Simulation summary

Within transition-state theory on RPBE//r2SCAN+rVV10, the etch step (*N)2SiF2 + HF(g) → (*N)SiF3 + *NH (HF breaking the Si-N back bond; once the site has reacted with 1 HF) on β-Si3N4(10-10) with 4.5 NH2 and 4.5 NH per nm² (1.32 nm² cell) (remark: r2SCAN+rVV10 missed its lab check on barriers) is found to have a log10(r/s⁻¹) for barrier crossing per vacant site from the gas at 1 Torr and 250 °C of -9.9, a log10(r/s⁻¹) for barrier crossing per vacant site from the gas at 1 Torr and 600 °C of -5.0, a log₁₀[k(25 °C)/s⁻¹] for reaction from the adsorbed complex of -18.2, a log₁₀[k(250 °C)/s⁻¹] for reaction from the adsorbed complex of -5.2 and a log₁₀[k(600 °C)/s⁻¹] for reaction from the adsorbed complex of 1.7.
Within transition-state theory on HSE06-D3(BJ)//r2SCAN+rVV10, the reaction O-Zr(C5H5)(NMe2)2* + H2O → O-Zr(C5H5)(NMe2)(OH)* + HNMe2 (co-reactant's ligand exchange; following O-H* + ZrCp(NMe2)3 → O-Zr(C5H5)(NMe2)2* + HNMe2; the grafted Zr is bonded to two O of the surface) on monoclinic HfO2(-111) ALD starting surface with 2.3 terminal hydroxyls and 2.3 bridging hydroxyls (OH) per nm² (surface supercell of 1.31 nm²) (remark: r2SCAN+rVV10 missed its lab check on barriers; a higher saddle may lie on the way; the barrier may be largely the molecule's release from another site) is found to have a log10(rate/s⁻¹) per free site from the gas at 1 Torr, 300 °C of -6.4, a log10(rate/s⁻¹) per free site from the gas at 1 Torr, 400 °C of -5.2, a lg(k/s⁻¹), adsorbed state → TS, at 100 °C of -15.1, a lg(k/s⁻¹), adsorbed state → TS, at 200 °C of -9.2, a lg(k/s⁻¹), adsorbed state → TS, at 300 °C of -5.4 and a lg(k/s⁻¹), adsorbed state → TS, at 400 °C of -2.7.
Within transition-state theory on rev-vdW-DF2//r2SCAN+rVV10, the reaction AsCl3(g) → AsCl2* + Cl* (dissociative adsorption; the two halves go to the two atoms of one dimer) at whichever two nearby dimer atoms give the lowest path (bare Ge and bare Ge) on clean Ge(001)-2×1 (2.56 nm² cell) (remark: r2SCAN+rVV10 missed its lab check on barriers) is found to have a log10(rate/s⁻¹) per free site from the gas at 1 Torr, 300 °C of 4.5, a log10(rate/s⁻¹) per free site from the gas at 1 Torr, 400 °C of 4.0, a log10(rate/s⁻¹) per free site from the gas at 1 Torr, 500 °C of 3.6, a lg(k/s⁻¹), adsorbed state → TS, at 300 °C of 11.8, a lg(k/s⁻¹), adsorbed state → TS, at 400 °C of 11.9 and a lg(k/s⁻¹), adsorbed state → TS, at 500 °C of 11.9.
The etch step *SbH + HCl(g) → Cl (on 1 Ga) + *SbH-H (HCl splitting its H-Cl bond; once the site has reacted with 1 HCl) on uncovered GaSb (110) crystal face (in-plane cell area of 1.58 nm²) was studied in transition-state theory on r2SCAN+rVV10 (remark: not checked against measurements), where its log10(r/s⁻¹) for barrier crossing per vacant site from the gas at 1 Torr and 250 °C equals 2.4, its log10(r/s⁻¹) for barrier crossing per vacant site from the gas at 1 Torr and 600 °C equals 2.8, its log₁₀[k(25 °C)/s⁻¹] for reaction from the adsorbed complex equals 1.4, its log₁₀[k(250 °C)/s⁻¹] for reaction from the adsorbed complex equals 6.5 and its log₁₀[k(600 °C)/s⁻¹] for reaction from the adsorbed complex equals 9.2.
Within transition-state theory on r2SCAN+rVV10, the reaction SiF4(g) → SiF3* + F* (dissociative adsorption) at two neighbouring top atoms (bare C and bare C) on otherwise H-passivated 4H-SiC(000-1) (surface supercell of 0.98 nm²) (remark: this method missed its lab check on barriers; a barrierless path may exist; a lower path may exist; its electronic state is in doubt) is found to have a log10(rate/s⁻¹) per free site from the gas at 1 Torr, 1100 °C of 1.6, a log10(rate/s⁻¹) per free site from the gas at 1 Torr, 1350 °C of 1.9 and a log10(rate/s⁻¹) per free site from the gas at 1 Torr, 1600 °C of 2.1.
Within transition-state theory on RPBE//r2SCAN+rVV10, the reaction H2O(g) → OH* + H* (dissociative adsorption) at the two atoms of one dimer (bare C and bare C) on otherwise H-saturated diamond(001)-2×1 slab (surface supercell of 1.01 nm²) (remark: r2SCAN+rVV10 missed its lab check on barriers) is found to have a log10(rate/s⁻¹) per free site from the gas at 1 Torr, 700 °C of -3.4, a log10(rate/s⁻¹) per free site from the gas at 1 Torr, 900 °C of -2.4 and a log10(rate/s⁻¹) per free site from the gas at 1 Torr, 1100 °C of -1.6.
The etch step (*O)3SiF + H2O(g) → (*O)2SiF(OH) + *OH (H2O breaking the Si-O back bond) on amorphous SiO2 surface with 1.4 free OH/nm² (at the silicon atom that originally has one 1.58 Å Si-F bond and 1.63, 1.63 and 1.65 Å Si-O bonds, losing the 1.65 Å bond, 1.45 nm² per cell) was studied in transition-state theory on rev-vdW-DF2//r2SCAN+rVV10 (remark: r2SCAN+rVV10 missed its lab check on barriers; a higher saddle may lie on the way; one patch of a glass that a learned potential made; one site of one small amorphous model; the barrier may be largely the molecule's release from another site; the surface is metastable, as it has a lower form), where its log10(r/s⁻¹) for barrier crossing per vacant site from the gas at 1 Torr and 250 °C equals -3.6, its log10(r/s⁻¹) for barrier crossing per vacant site from the gas at 1 Torr and 600 °C equals -1.4, its log₁₀[k(25 °C)/s⁻¹] for reaction from the adsorbed complex equals -8.2, its log₁₀[k(250 °C)/s⁻¹] for reaction from the adsorbed complex equals 0.8 and its log₁₀[k(600 °C)/s⁻¹] for reaction from the adsorbed complex equals 5.5.
The reaction Zn(CH3)2(g) → ZnCH3* + CH3* (dissociative adsorption; ZnCH3 goes to the P atom and CH3 to the In atom) at two top atoms that face each other across a trough (bare In and bare P) on clean InP (110) facet (surface supercell of 1.47 nm²) was studied in transition-state theory on rev-vdW-DF2//r2SCAN+rVV10 (remark: r2SCAN+rVV10 missed its lab check on barriers), where its log10(rate/s⁻¹) per free site from the gas at 1 Torr, 550 °C equals 4.5, its log10(rate/s⁻¹) per free site from the gas at 1 Torr, 700 °C equals 4.2, its lg(k/s⁻¹), adsorbed state → TS, at 400 °C equals 12.1 and its lg(k/s⁻¹), adsorbed state → TS, at 550 °C equals 12.3.
The etch step (*Si)2(*SiH)Si• + NF3(g) → (*Si)2(*SiH)SiF + NF2(g) (the dangling bond taking F from NF3) on H-Si(100) surface (2×1, 1 H on each dimer atom) (in-plane cell area of 1.18 nm²) was studied in transition-state theory on HSE06-D3(BJ)//r2SCAN+rVV10 with a CCSD(T) cluster correction (remark: this method missed its lab check on barriers; semilocal DFT tends to lower or remove radicals' barriers), where its log10(r/s⁻¹) for barrier crossing per vacant site from the gas at 1 Torr and 25 °C equals -1.4, its log10(r/s⁻¹) for barrier crossing per vacant site from the gas at 1 Torr and 250 °C equals 0.6, its log10(r/s⁻¹) for barrier crossing per vacant site from the gas at 1 Torr and 600 °C equals 1.9 and its log₁₀[k(25 °C)/s⁻¹] for reaction from the adsorbed complex equals 7.5.
The etch step CCl4(g) → CCl3 (on 2 Ga) + Cl (on 1 Ga), where the CCl3 is held only through its Cl, with no bond from its C to the surface (CCl4 breaking its C-Cl bond) on uncovered GaN (10-10) crystal face (in-plane cell area of 0.99 nm²) was studied in transition-state theory on RPBE//r2SCAN+rVV10 (remark: not checked against measurements; a structure isn't fully relaxed; the path was followed in a higher electronic state), where its log10(r/s⁻¹) for barrier crossing per vacant site from the gas at 1 Torr and 250 °C equals -4.3 and its log10(r/s⁻¹) for barrier crossing per vacant site from the gas at 1 Torr and 600 °C equals -1.6.
The ligand transfer F* + HI → I* + HF, which hands I to a top Al atom (originally bonded to 4 F and 2 O) on amorphous-state AlOF (cell area 1.39 nm²) was studied in transition-state theory on ωB97M-V//r2SCAN+rVV10 (remark: r2SCAN+rVV10 missed its lab check on barriers; a higher saddle may lie on the way; a lower path may exist; one site of one small amorphous model; the barrier may be largely the molecule's release from another site; the products lie above the transition state; the starting site has a lower form), where its log10(rate/s⁻¹) per free site, from the gas at 1 Torr and 150 °C equals -3.5, its log10(rate/s⁻¹) per free site, from the gas at 1 Torr and 250 °C equals -2.5, its log10(rate/s⁻¹) per free site, from the gas at 1 Torr and 350 °C equals -1.8, its log10 of the rate coefficient in s⁻¹ for crossing the activation barrier from the adsorbed state, 150 °C equals 0.2, its log10 of the rate coefficient in s⁻¹ for crossing the activation barrier from the adsorbed state, 250 °C equals 2.5 and its log10 of the rate coefficient in s⁻¹ for crossing the activation barrier from the adsorbed state, 350 °C equals 4.1.
Within transition-state theory on RPBE//r2SCAN+rVV10, the etch step *GaCl2 + HCl(g) → *GaCl2-Cl + H (on 1 As), where Cl is shared with Ga (HCl splitting its H-Cl bond; once the site has reacted with 2 HCl) on uncovered GaAs (110) crystal face (in-plane cell area of 1.35 nm²) (remark: not checked against measurements; the molecule first splits at other atoms) is found to have a log10(r/s⁻¹) for barrier crossing per vacant site from the gas at 1 Torr and 25 °C of -5.0, a log10(r/s⁻¹) for barrier crossing per vacant site from the gas at 1 Torr and 250 °C of -1.8, a log10(r/s⁻¹) for barrier crossing per vacant site from the gas at 1 Torr and 600 °C of 0.1, a log10 of the barrier-crossing rate constant in s⁻¹, from an intermediate, at 25 °C of -1.8, a log10 of the barrier-crossing rate constant in s⁻¹, from an intermediate, at 250 °C of 4.5 and a log10 of the barrier-crossing rate constant in s⁻¹, from an intermediate, at 600 °C of 7.9.